Crystal  Symmetry  System  Functional  Volume [Å³/atom]
Na3Ag2AuF6  C2/m, No. 12  under biaxial strain of +1.6% in the (001) plane  MS-PBEl  16.6
GaBAsSb  Pmm2  -  PET-OMAD-S (machine-learned potential)  20.1